Computed values

Q: What does r2SCAN give for In₇Si (indium silicide) (R3m, #160)?
A: The mass density is 6.84 g/cc, the E_coh is 2.53 eV per atom and the electronic density of states at the Fermi level N(E_F) is 0.46 per eV per atom.

Task: estimate the r2SCAN result for BaInNb₂N₅ (barium indium niobium nitride) (Pnma, #62).
Answer: V/N 16.2 Å³/atom

Q: What does r²SCAN+rVV10 give for MoSe₄ (molybdenum selenide) (P1̄, #2)?
A: The E_form is -0.42 eV per atom.

Task: estimate the r²SCAN+rVV10 result for LuNbO₃ (lutetium niobium oxide) (Pbcm, #57).
Answer: calculated min. direct gap 1.66 eV

Q: What does r²SCANh give for W₃V₃Sr₄Ba₂O₁₈ (R3̄, #148) (remark: the magnetic order is undecided)?
A: The magnetic moment is 0.00 μ_B/atom.

Task: estimate the HSE06 result for MnAlAs₂O₈ (P2₁2₁2, #18).
Answer: calculated band gap 3.41 eV

Q: What does r²SCANh give for Ba₂SnTcO₆ (barium tin technetium oxide) (P4/mmm, #123)?
A: The V/N is 13.5 Å³/atom.

Task: estimate the r2SCAN result for SrLa₂ZnO₅ (strontium lanthanum zinc oxide) (Pnma, #62).
Answer: V/N 15.5 Å³/atom

Task: estimate the r2SCAN result for LaGa3O6 (P63/mmc).
Answer: calculated band gap 3.04 eV

Task: estimate the r2SCAN result for the (011̄2) face of La₂MoO₆ (lanthanum molybdenum oxide) (R3̄, #148) (remark: perhaps lowered by a distortion).
Answer: surface energy σ 0.20 J/m²

Task: estimate the HSE06 result for Al₂ZrO₅ (aluminum zirconium oxide) (Pmmn, #59).
Answer: calculated band gap 5.26 eV

Task: estimate the r2SCAN result for Li₄CoFeS₄ (lithium cobalt iron sulfide) (P3m1, #156).
Answer: mass density 2.80 g/cc, E_compound − E_competing phases 69 meV atom⁻¹ and E_coh 3.81 eV per atom

Q: What does r2SCAN give for the (310) face of Hf-Mn compound HfMn (Pm3̄m, #221)?
A: The surface energy σ is 1.76 J/m².

In the lab, FeBr2 (phase not stated) shows a density of 4.636 g/cm³ (298 K, hexagonal crystals).
Task: estimate the r²SCAN+U+rVV10 result for FeBr₂ (iron(II) bromide) (Pbcn, #60).
Answer: mass density 4.88 g/cc

Task: estimate the r²SCAN+U result for Ti₂RuO₅ (titanium ruthenium oxide) (Cc, #9).
Answer: magnetic moment 0.00 μ_B/atom

As measured, RbBr (NaCl structure, Fm-3m) has a cohesive energy of 3.12 eV per atom.
Task: estimate the AFQMC on cohesion (with the RPA's size correction) result for CsCl-type rubidium bromide (Pm3̄m, #221).
Answer: AFQMC atomization energy per atom 3.10 eV per atom and correlation fraction of the cohesive energy (E_coh^corr/E_coh) 28 %

Q: What does r2SCAN give for BaGeO2(SO4) (P21/m)?
A: The magnetic moment is 0.00 μ_B/atom.

Task: estimate the r²SCAN+rVV10 result for InMo3S3 (P63/m).
Answer: V/N 20.0 Å³/atom

Q: What does r2SCAN give for Zr2N (P-1) (no spin)?
A: The V/N is 16.1 Å³/atom.

Task: estimate the r²SCAN+rVV10 result for GeSbAsSe₅ (Pnma, #62).
Answer: magnetic moment 0.00 μ_B/atom

Task: estimate the r²SCAN+rVV10 result for Sb₂SiS₅ (P1̄, #2).
Answer: mass density 3.49 g/cc, E_compound − E_competing phases 32 meV atom⁻¹ and E_coh 3.67 eV per atom

Task: estimate the r2SCAN result for GeW2O7 (P-1).
Answer: V/N 13.0 Å³/atom

Q: What does r2SCAN give for CuMg2GaS4 (I-42m)?
A: The V/N is 20.6 Å³/atom.

Q: What does r2SCAN give for CsTe₃I (P2, #3)?
A: The E_form is -0.65 eV per atom.

Q: What does HSE06 give for NdNiSb (neodymium nickel antimonide) (F4̄3m, #216) (remark: 4f levels left out)?
A: The calculated min. direct gap is 1.55 eV and the calculated E_g (with SOC) is 0.51 eV.

Task: estimate the r²SCAN+rVV10 result for MnRh3Sb4 (C2/c).
Answer: mass density 9.08 g/cc, E_coh 4.47 eV per atom and electronic density of states at the Fermi level N(E_F) 0.50 per eV per atom

Task: estimate the r2SCAN result for Ni6Si2B (P-62m).
Answer: calculated band gap 0.00 eV

Task: estimate the r2SCAN result for Zr₂Si₇ (zirconium silicide) (C2/m, #12).
Answer: mass density 3.67 g/cc, E_coh 5.16 eV per atom and electronic density of states at the Fermi level N(E_F) 0.331 per eV per atom

Task: estimate the r²SCAN+rVV10 result for TaScO₃S (P1̄, #2).
Answer: E_form -2.94 eV per atom

Q: What does r²SCAN+DMFT at 600 K with a fixed double counting, paramagnetic give for ZrMn₄Si₂ (zirconium manganese silicide) (P4₂/mnm, #136)?
A: The paramagnetic DMFT band gap is 0.0 eV, the largest DMFT instantaneous on-site magnetic moment (z component) is 2.22 Bohr magnetons and the largest long-lived local moment along one axis in paramagnetic DMFT is 0.84 Bohr magnetons.

In the lab, Ag2SeO3 (P21/c) shows a density of 5.93 g/cm³ (298 K).
Task: estimate the r²SCAN+rVV10 result for Ag₂SeO₃ (silver selenite) (P2₁/c, #14) (spin-restricted).
Answer: mass density 6.75 g/cc and E_coh 3.52 eV per atom

Q: What does r2SCAN give for In2Ge3N4 (R-3m)?
A: The V/N is 14.7 Å³/atom.